First-principles data

H2S on pristine rutile-type SnO2(110), coverage 0.78 per nm², reacted: split into SH (on Sn) and H (on O), 1 S-H bond opened by r²SCAN+rVV10 -> nonlocal dispersion contribution to the adsorption energy -0.22 eV